{"compound": "fifth transition state in the aqueous cleavage of the Ge-Sn bond of GeF3-SnH3 (a cluster model of GeSn) by HF", "system": "3 further explicit waters, etchant at 1 mol/L, associative path; at this point: H transfer", "method": "ωB97M-V/SMD//B3LYP-D4", "intrinsic atomic orbital charge on the central Ge [e]": 1.94, "intrinsic atomic orbital charge on the leaving Sn [e]": 0.15}
{"compound": "Ge-Si scission intermediate (SiGe model cluster: GeH(SiH₃)₂-SiH₃, etching species: OH⁻, solvent: water)", "system": "3 further explicit waters, etchant at 1 mol/L, direct path with no adduct; at this point: with the bond broken and a new group on the center", "method": "ωB97M-V/SMD//B3LYP-D4", "intrinsic atomic orbital charge on the central Ge [e]": 0.46, "intrinsic atomic orbital charge on the leaving Si [e]": -0.27, "Ge-O Wiberg bond order (new bond)": 0.72}
{"compound": "Ge-Si scission intermediate (SiGe model cluster: GeH(GeH₃)₂-SiH₃, etching species: OH⁻, solvent: water)", "system": "3 further explicit waters, etchant at 1 mol/L, direct path with no adduct; at this point: with the bond broken and a new group on the center", "method": "ωB97M-V/SMD//B3LYP-D4", "intrinsic atomic orbital charge on the central Ge [e]": 0.54, "intrinsic atomic orbital charge on the leaving Si [e]": -0.28, "Ge-O Wiberg bond order (new bond)": 0.72}
{"compound": "the second intermediate in the aqueous cleavage of the Ge-Ge bond of Ge(GeH3)(OH)2-GeH3 (a cluster model of germanium) by water (helped by F⁻)", "system": "3 further explicit waters, etchant at 1 mol/L, direct path with no adduct; at this point: with the bond broken and a new group on the center", "method": "ωB97M-V/SMD//B3LYP-D4", "intrinsic atomic orbital charge on the central Ge [e]": 1.32, "intrinsic atomic orbital charge on the leaving Ge [e]": -0.34}
{"compound": "the second transition state in the aqueous cleavage of the Ge-Si bond of Ge(SiH3)(OH)2-SiH3 (a cluster model of SiGe) by water (helped by H3PO4)", "system": "3 further explicit waters, etchant at 1 mol/L, direct path with no adduct; at this point: H transfer", "method": "ωB97M-V/SMD//B3LYP-D4", "intrinsic atomic orbital charge on the central Ge [e]": 1.34, "intrinsic atomic orbital charge on the leaving Si [e]": -0.26}
{"compound": "third intermediate in the aqueous cleavage of the Ge-Si bond of GeHF2-SiH3 (a cluster model of SiGe) by F⁻", "system": "3 further explicit waters, etchant at 1 mol/L, associative path; at this point: with the bond broken and a new group on the center", "method": "ωB97M-V/SMD//B3LYP-D4", "intrinsic atomic orbital charge on the central Ge [e]": 1.62, "intrinsic atomic orbital charge on the leaving Si [e]": -0.26, "Ge-O Wiberg bond order (new bond)": 0.42}
{"compound": "third transition state in the aqueous cleavage of the Ge-Ge bond of GeH(GeH3)(OH)-GeH3 (a cluster model of germanium) by OH⁻", "system": "3 further explicit waters, etchant at 1 mol/L, associative path; at this point: H transfer", "method": "ωB97M-V/SMD//B3LYP-D4", "intrinsic atomic orbital charge on the central Ge [e]": 1.01, "intrinsic atomic orbital charge on the leaving Ge [e]": -0.05}
{"compound": "second transition state in the aqueous cleavage of the Ge-Ge bond of Ge(GeH3)2(OH)-GeH3 (a cluster model of germanium) by HF", "system": "3 further explicit waters, etchant at 1 mol/L, direct path with no adduct; at this point: H transfer", "method": "ωB97M-V/SMD//B3LYP-D4", "intrinsic atomic orbital charge on the central Ge [e]": 0.95, "intrinsic atomic orbital charge on the leaving Ge [e]": -0.20}
{"compound": "third transition state in the aqueous cleavage of the Ge-Si bond of GeH(SiH3)F-SiH3 (a cluster model of SiGe) by water", "system": "3 further explicit waters, in pure water, associative path; at this point: 2 H transfers", "method": "ωB97M-V/SMD//B3LYP-D4", "intrinsic atomic orbital charge on the central Ge [e]": 1.04, "intrinsic atomic orbital charge on the leaving Si [e]": -0.04}
{"compound": "intermediate in the aqueous cleavage of the Ge-Ge bond of Ge(GeH3)(OH)2-GeH3 (a cluster model of germanium) by NH3", "system": "3 further explicit waters, etchant at 1 mol/L, direct path with no adduct; at this point: with the bond broken and a new group on the center", "method": "ωB97M-V/SMD//B3LYP-D4", "intrinsic atomic orbital charge on the central Ge [e]": 1.30, "intrinsic atomic orbital charge on the leaving Ge [e]": -0.38, "Ge-N Wiberg bond order (new bond)": 0.60}
{"compound": "the fourth intermediate in the aqueous oxidation of the Ge-Si bond of Ge(OH)2F-SiH3 (a cluster model of SiGe) by HO2⁻", "system": "3 further explicit waters, etchant at 1 mol/L, multistep oxidation; at this point: with the bond broken and nothing in its place", "method": "ωB97M-V/SMD//B3LYP-D4", "intrinsic atomic orbital charge on the central Ge [e]": 0.92, "intrinsic atomic orbital charge on the leaving Si [e]": 1.04}
{"compound": "intermediate in the aqueous cleavage of the Ge-H bond of GeH(GeH3)2-H (a cluster model of germanium) by NH3", "system": "3 further explicit waters, etchant at 1 mol/L, direct path with no adduct; at this point: with the bond broken and a new group on the center", "method": "ωB97M-V/SMD//B3LYP-D4", "intrinsic atomic orbital charge on the central Ge [e]": 0.46, "intrinsic atomic orbital charge on the leaving H [e]": -0.56, "Ge-N Wiberg bond order (new bond)": 0.69}